| compound | case | method | remark | result |
|---|---|---|---|---|
| Ga_i point defect near the interface of a-Al₂O₃ on a-InGaZn₄O₇ | 0.2 Å into the amorphous Al2O3 from interface 1, bonded to 4 O at charge +3, bonded to 3 O + 2 Zn at charge +1 | DFT-HSE06 | one site in one model; a metastable level; this method missed its lab check; includes rebonding | ε_vert(+1→+2) − E_VBM(a-InGaZn₄O₇) 0.70 eV; relaxation energy after the vertical transition from charge +1 to +2 1.30 eV; configuration coordinate displacement ΔQ for the +2/+1 transition 6.4 amu^½ Å |
| substitutional In on an Hf site near the amorphous HfO₂/amorphous InGaZn₄O₇ interface | 2.0 Å into the amorphous HfO2 from interface 2, at a site bonded to 8 O | DFT-HSE06 | one site in one model; includes a wider rearrangement of the stack; not converged with the cell's size; this method missed its lab check; includes rebonding | ε_vert(0→-1) − E_VBM(a-InGaZn₄O₇) 3.15 eV; relaxation energy after the vertical transition from charge 0 to -1 1.79 eV; configuration coordinate displacement ΔQ for the 0/-1 transition 12.7 amu^½ Å |